Computed values

With r2SCAN, we obtain for a-InGaZnO (In:Ga:Zn = 2:2:1) with one O atom replaced by F (on a threefold O site with Ga (1.88, 1.93 Å) and In (2.13 Å) neighbors in the defect-free host, Fermi energy at the conduction band edge, with respect to ½F2 and ½O2) (remark: a learned potential made the glass; not checked against measurements; one site in one model; in a larger cell the conduction band may take its electrons) a formation energy at charge -1 of 0.93 eV.
Calculations on self-trapped holes (a peroxide at charge +2) in amorphous In-Ga-Zn oxide (In:Ga:Zn = 4:1:1) (mean over sites at the top of the valence band, Fermi level at the conduction band minimum, against the perfect film) with r2SCAN (remark: a learned potential made the glass; not checked against measurements, and a related check on crystals missed) yield a formation energy at charge +2 of 2.22 eV.
Calculations on adsorbed SiFI on Si-terminated Mo3Si(110) with RPBE//rev-vdW-DF2 (remark: the same calculation in rev-vdW-DF2 missed its lab check) yield a reaction energy of formation from gaseous HF, SiH4, HI and H2 of -2.20 eV.
Calculations on CHCHC(O)CHC* on Ru(0001) with RPBE//rev-vdW-DF2 (remark: the same calculation in rev-vdW-DF2 missed its lab check) yield a formation energy w.r.t. CH4(g) + H2O(g) + H2(g) of 6.68 eV.
Calculations on a-InGaZnO (In:Ga:Zn = 10:1:1) with one O atom replaced by N (replacing O that was bonded to In at 2.09, 2.15, 2.26 and 2.42 Å, Fermi energy at the conduction band edge, with respect to ½N2 and ½O2) with HISS (remark: a learned potential made the glass; not checked against measurements, and a related check on crystals missed; a single hole may be bound too weakly; one site in one model) yield a formation energy at charge 0 of 4.71 eV.
With rev-vdW-DF2, we obtain for H adatom on Mo(110) precovered with 6.8 N atoms per nm² (surface cell area 1.75 nm²) (remark: this method missed its lab check on clean surfaces) a formation energy relative to H2(g) of -0.58 eV.
Calculations on atomic H adsorbed on Si-terminated tetragonal MoSi2(112) precovered with 7.3 O per nm² (1.24 nm² cell) with optB88-vdW//rev-vdW-DF2 (remark: the same calculation in rev-vdW-DF2 missed its lab check on clean surfaces; the surface itself rearranges; the layer rearranges into a lower form than its reference; the layer has a lower arrangement that the search missed; may include a further rebuilding of the surface) yield a formation energy relative to H2(g) of -0.43 eV and a ΔΔE_ads vs. clean surface (positive = weaker binding) of 0.11 eV.
With rev-vdW-DF2, we obtain for CCHCHCHCCHCHC adsorbed on O-precovered Rh(111) with 6.0 O atoms per nm² (surface cell area 1.01 nm²) (remark: this method missed its lab check on clean surfaces; the layer rearranges into a higher form than its reference, and a lower one may exist) a formation energy relative to CH4(g) and H2(g) of 9.31 eV and a ΔΔE_ads vs. clean surface (positive = weaker binding) of 1.90 eV.
With HISS, we obtain for a-InGaZnO (In:Ga:Zn = 3:2:1) with one O atom replaced by Cl (O site, original bond lengths Ga–O 1.88 Å, Zn–O 1.98 Å, In–O 2.36 and 2.58 Å, E_F at the CBM, referenced to ½Cl2 and ½O2) (remark: a learned potential made the glass; not checked against measurements; one site in one model) a formation energy at charge +1 of 1.48 eV.
With DD-PBE0, we obtain for a-InGaZnO (In:Ga:Zn = 2:3:1) with one O atom replaced by N (for E_F at the conduction band minimum and ½N2 and ½O2 reservoirs, at the oxygen site formerly bound to gallium at 1.86 and 2.06 Å and indium at 2.20 and 2.23 Å) (remark: a learned potential made the glass; not checked against measurements, and a related check on crystals missed; a single hole may be bound too weakly; one site in one model) a formation energy at charge 0 of 4.87 eV.
Calculations on Al(CH3CH(CH2)CH3)Cl* on Al/Co-terminated CoAl(110) with RPBE//rev-vdW-DF2 (remark: the same calculation in rev-vdW-DF2 missed its lab check) yield a ΔE_f [Al(s), CH4(g), HCl(g), H2(g) reference] of 1.14 eV.
Calculations on F on O's site in amorphous In-Ga-Zn oxide (In:Ga:Zn = 2:1:1) (mean over sites, Fermi level at the conduction band minimum, against ½F2 and ½O2) with DD-PBE0 (remark: a learned potential made the glass; not checked against measurements; the sites that gave a value needn't be typical; some sites trap no further electrons; some of its traps are shallow in r2SCAN, and may ionise in a larger cell) yield a formation energy at charge -1 of 0.41 eV.
Calculations on a molecule of N2 occupying an interstice in an amorphous oxide of In and Ga in the atomic ratio 1:1 (next to a void, where at charge 0 it settles as molecular N2, both N atoms lacking metal bonds, Fermi level at the bottom of the conduction band, N2 gas as the reference state) with HISS (remark: a learned potential made the glass; not checked against measurements; without dispersion; one site in one model) yield a formation energy at charge 0 of 1.01 eV.
Calculations on a-In-Ga-Zn-O (In:Ga:Zn = 3:1:1) containing an F_i defect (site of a twofold-coordinated fluoride anion at charge -1, F–Ga and F–In distances of 2.13 and 2.13 Å respectively, Fermi energy at the conduction band edge, with respect to ½F2) with HSE06 (remark: a learned potential made the glass; not checked against measurements; one site in one model) yield a formation energy at charge -1 of -2.41 eV.
With RPBE//rev-vdW-DF2, we obtain for Ti(N(CH3)2)2Cl adsorbed on N/Ti-terminated TiN(100) (remark: the same calculation in rev-vdW-DF2 missed its lab check) an E_form (ref. Ti(s), CH4(g), NH3(g), HCl(g), H2(g)) of 2.39 eV.
With r2SCAN+rVV10//rev-vdW-DF2, we obtain for cyclo[CH2CH2CH2CH2CH] adsorbed on N-terminated ε-TaN(10-11) (remark: the same calculation in rev-vdW-DF2 missed its lab check) a formation energy relative to CH4(g) and H2(g) of 2.88 eV.
With HSE06, we obtain for hydrogen interstitial close to the amorphous Al2O3/amorphous InGaZn4O7 interface (depth of 6.9 Å in amorphous InGaZn4O7 from interface 2, 1 O neighbor(s) in charge state +1, 1 In and 1 Zn neighbor(s) in charge state -1, E_F = E_VBM of a-InGaZn4O7, referenced to molecular H2) (remark: one site in one model; includes a wider rearrangement of the stack; not checked against measurements) a formation energy of the defect with charge q = +1 of -3.12 eV.
With HISS, we obtain for absorbed moisture (a single H2O, molecular or as two -OH groups) in amorphous indium-gallium-zinc oxide with a metal atom ratio of 3:1:2 (at a site beside a void where it rests at charge 0 as two hydroxyls, with O bonded to Zn at 2.06 Å, In at 2.14 Å, and O bonded to Ga at 1.96 Å, In at 2.34 Å, Fermi level at the conduction band minimum, against water vapour) (remark: a learned potential made the glass; not checked against measurements, and a related check on crystals missed; without dispersion; one site in one model) a formation energy at charge 0 of -0.86 eV.
With r2SCAN, we obtain for oxygen interstitial in low-density a-InGaZnO4 with a density of 5.24 g cm⁻³ (at a site where it rests at charge 0 as a peroxide ion, with O bonded to Ga at 1.93 Å, Zn at 2.25 Å, In at 2.48 Å, and O bonded to Zn at 2.11 Å, In at 2.15 Å, Zn at 2.38 Å, Fermi level at the conduction band minimum, against ½O2) (remark: a learned potential made the glass; not checked against measurements, and a related check on crystals missed; one site in one model) a formation energy at charge 0 of 0.62 eV and a formation energy at charge -2 of -1.28 eV.
With r2SCAN+rVV10//rev-vdW-DF2, we obtain for CHCHC(CHC)CHCH* on Co(0001) (remark: the same calculation in rev-vdW-DF2 missed its lab check; its magnetic state may differ from rev-vdW-DF2's) a formation energy relative to CH4(g) and H2(g) of 8.53 eV.
With r2SCAN, we obtain for an interstitial H atom near the interface of a Si4O5N2 layer on Si(001) (2.5 Å into the Si from interface 2, bonded to 2 Si at charge +1, bonded to 1 Si at charge -1, Fermi level at the VBM of Si, against H2 molecules) (remark: one site in one model; its depth differs with its charge; not checked against measurements) a formation energy of the defect with charge q = +1 of 0.73 eV and a formation energy of the defect with charge q = -1 of 1.61 eV.
Calculations on a-InGaZnO (In:Ga:Zn = 1:1:4) with one O atom replaced by F (on a threefold O site with Ga (1.85, 1.85 Å) and Zn (1.92 Å) neighbors in the defect-free host, Fermi energy at the conduction band edge, with respect to ½F2 and ½O2) with DD-PBE0 (remark: a learned potential made the glass; not checked against measurements; one site in one model) yield a formation energy at charge +1 of 0.08 eV.
With HSE06 (relaxed in HSE06), we obtain for N on O's site in amorphous In-Zn oxide (In:Zn = 1:3) (at an O site originally bonded to Zn at 1.93 Å, Zn at 2.02 Å, Zn at 2.03 Å, In at 2.11 Å, Fermi level at the conduction band minimum, against ½N2 and ½O2) (remark: a learned potential made the glass; not checked against measurements, and a related check on crystals missed; one site in one model) a formation energy at charge +1 of 5.01 eV, a formation energy at charge 0 of 4.39 eV and a formation energy at charge -1 of 3.63 eV.
Calculations on cyclo[C(CH2)CCHCHCH] adsorbed on Al/Sc-terminated Al3Sc(111) with r2SCAN+rVV10//rev-vdW-DF2 (remark: the same calculation in rev-vdW-DF2 missed its lab check) yield a formation energy relative to CH4(g) and H2(g) of 6.73 eV.